Simulation summary

formula	case	theory	remark	result
O3 adsorbed on chlorinated monoclinic HfO2(-111), with 2.3 terminal Cl and 6.9 bridging Cl per nm²	coverage 0.76 per nm², intact	r²SCAN+rVV10	at best metastable, as a reacted form is lower in r2SCAN+rVV10	shortest nonbonded O···Cl distance between adsorbate O and surface Cl 3.01 Å; largest adsorption-induced change in O-O bond length 0.009 Å
Si(OEt)4 adsorbed on Si0.5Ge0.5(100)-(2×1), with one Cl on each dimer atom	coverage 0.82 per nm², intact	r²SCAN+rVV10	one random arrangement of the alloy	shortest nonbonded O···Cl distance between adsorbate O and surface Cl 2.99 Å